DFT results

When ordered Hf0.5Zr0.5PtS3Se (Cm, no. 8) is calculated with BEEF-vdW, the cell volume per atom is 24 Å³ per atom.
When ordered LiIn0.5Ga0.5O2 (I-4, no. 82) (external pressure of 3 GPa) is calculated with HSE06, the computed lowest direct bandgap is 3.996 eV.
When Si3Ge2Sn (I-4m2, no. 119) (ε_[001] = +2.4%, uniaxial) is calculated with HSE06, the computed lowest direct bandgap is 0.869 eV.
We ran r2SCAN on hexagonal MnCoGe (ε_[11-20] = -3%, uniaxial) and found that its cell volume per atom is 13 Å³ per atom.